DFT results

We ran DFT (r2SCAN) on rhombohedral InGaZnO$_4$ (R3m) with La substituting for 11.1% of the Ga (1.4×10²¹ dopants per cm³) (crystal with Ga and Zn in separate layers, periodic array of neutral dopants, at the undoped r2SCAN lattice, site symmetry m) (remark: not checked against measurements; the cell's shape limits the site symmetry) and found that its mean nearest-neighbor distance of La is 2.251 Å, its shortest nearest-neighbor distance of La is 2.219 Å, its longest nearest-neighbor distance of La is 2.305 Å, its displacement of La from the lattice site is 0.11 Å and its mean nearest-neighbor distance of the replaced atom in the undoped host is 1.932 Å.
We ran DFT (r2SCAN) on an O atom (bonded to 2 In, 1 Ga and 1 Zn; 2.81 Å from the defect) at an O vacancy holding one H (charge -1; as H on metal; the missing O was bonded to 1 In and 2 Ga; nearest metals Ga at 1.7 Å, Ga at 1.8 Å, In at 2.4 Å, Zn at 2.8 Å and Zn at 3.2 Å) in amorphous-phase InGaZnO$_4$ (remark: not checked against measurements; a learned potential made the glass; metals trap two of the electrons, and in HSE06 such forms are almost never as stable as charge +1; without the cell's charged background, about 0.2 eV higher per unit of positive charge; with the core hole its sign may differ) and found that its initial-state O 1s binding-energy shift (relative to its element's mean in the defect-free film) is -0.27 eV and its initial-state O 1s binding-energy shift (relative to the same atom without the defect) is -0.28 eV.
We ran DFT (r2SCAN) on an O atom (bonded to 1 Ga and 2 Zn; to 1 Ga and 3 Zn without the defect; 2.95 Å from the defect) at an O vacancy (charge +2; the missing O was bonded to 2 Ga and 1 Zn; nearest metals Zn at 2.4 Å, Ga at 2.5 Å, Ga at 2.8 Å, Ga at 2.9 Å and Zn at 3.3 Å) in Ga-Zn-O in the amorphous phase (Ga:Zn at. ratio 2:1) (remark: such values missed their lab check; a learned potential made the glass) and found that its quadrupole coupling C_Q of ¹⁷O is 4.81 MHz and its field-gradient asymmetry η is 0.48.
When the reactant complex of the gas-phase protolysis MnCp2 + CH3CH2OH → Mn(CH3CH2O)Cp + CpH (sextet) is calculated with ωB97M-V//ωB97X-D3(BJ) (remark: not checked against measurements; a ground state's spin is unsure), the enthalpy at 298 K relative to the separated reactants is -33.2 kJ/mol.
When GeTe (R3m) (polar rhombohedral structure, in biaxial tension in (10-10), equal strains in the plane, free along its normal) is calculated with DFT (r2SCAN) (remark: past the first instability in r2SCAN), the mean in-plane true stress (at 18% biaxial strain) is 3.80 GPa, the mean in-plane true stress (at 20% biaxial strain) is 3.73 GPa and the mean in-plane true stress (at 22% biaxial strain) is 3.65 GPa.
When Cu diffusion along the Σ9 (221)[1-10] symmetric tilt grain boundary in fcc Ir is calculated with RPBE (remark: the same calculation in r2SCAN missed its lab check), the migration barrier of the pair of substitutional Cu and a vacancy on Ir sites (along [1-10]) is 1.34 eV, the migration barrier of the pair of substitutional Cu and a vacancy on Ir sites (along [11-4]) is 1.52 eV, the migration barrier of the Cu interstitial or interstitialcy (along [1-10]) is 1.09 eV and the migration barrier of the Cu interstitial or interstitialcy (along [11-4]) is 2.84 eV.
We ran DD-PBE0 on HSE06 geometries on Hf on Al's site next to Li on Al's site in wurtzite AlN (P63mc) (charge +1, spin 1, about Cs symmetry, nucleus: N with 4 Al at 1.87 to 1.90 Å, 2.91 Å from the atom with the most spin, mean of 2 alike) and found that its isotropic ¹⁴N hyperfine coupling a is 1.60 MHz, its axial ¹⁴N hyperfine coupling b (A∥ = a + 2b) is 1.37 MHz, its quadrupole coupling eQVzz/h of ¹⁴N is 0.17 MHz and its net spin on the atom (in its Voronoi cell) is 0.047 electrons.
When the etch step *TaBr2 + *Br → TaBr3(g) (the Ta is an adatom, and takes Br from the terrace) on Br-covered Ta(110) (3.3 Br atoms per nm² on the terrace) (1.23 nm² cell) is calculated with RPBE//r2SCAN+rVV10 (remark: not checked against measurements), the reaction energy (to the adsorbed product in its lowest form found) is 0.53 eV.